DFT results

r2SCAN meta-GGA predicts that (100) cleavage of lead monosulfide (space group Fm3̄m) (remark: this method missed its lab check; may depend on the slab's thickness; leaves out plastic flow and lattice trapping) has a Griffith K_Ic for the least tough crack-front direction of 0.206 MPa m^0.5 and a maximum Griffith mode-I fracture toughness over crack-front directions of 0.208 MPa m^0.5.

r2SCAN meta-GGA predicts that (211) cleavage of molybdenum (space group Im3̄m) (remark: this method missed its lab check; leaves out plastic flow and lattice trapping) has a Griffith K_Ic for the least tough crack-front direction of 1.46 MPa m^0.5 and a maximum Griffith mode-I fracture toughness over crack-front directions of 1.49 MPa m^0.5.

r2SCAN meta-GGA gives cleavage on the (0001) plane of Be (space group P63/mmc) (remark: this method missed its lab check; leaves out plastic flow and lattice trapping) a mode I Griffith fracture toughness of 1.17 MPa m^0.5.

r2SCAN meta-GGA predicts that cleavage on the (111) plane of RuAl (space group Pm-3m) (remark: this method missed its lab check; r2SCAN probably overstates the clean faces' magnetism; leaves out plastic flow and lattice trapping) has a mode I Griffith fracture toughness of 1.36 MPa m^0.5.

r2SCAN meta-GGA predicts that cleavage on the (311) plane of Cu (space group Fm-3m) (remark: this method missed its lab check; leaves out plastic flow and lattice trapping) has a Griffith K_Ic for the least tough crack-front direction of 0.78 MPa m^0.5 and a maximum Griffith mode-I fracture toughness over crack-front directions of 0.82 MPa m^0.5.

r2SCAN meta-GGA gives (2̄01) cleavage of gallium sesquioxide (space group C2/m) (β-gallia-type structure, axes b < c < a, β = 104°) (remark: this method missed its lab check; leaves out plastic flow and lattice trapping) a Griffith K_Ic for the least tough crack-front direction of 0.64 MPa m^0.5 and a maximum Griffith mode-I fracture toughness over crack-front directions of 0.66 MPa m^0.5.

r2SCAN meta-GGA gives (101̄0) cleavage of tungsten monocarbide (space group P6̄m2) (WC-type structure) (remark: this method missed its lab check; leaves out plastic flow and lattice trapping) a Griffith K_Ic for the least tough crack-front direction of 2.21 MPa m^0.5 and a maximum Griffith mode-I fracture toughness over crack-front directions of 2.35 MPa m^0.5.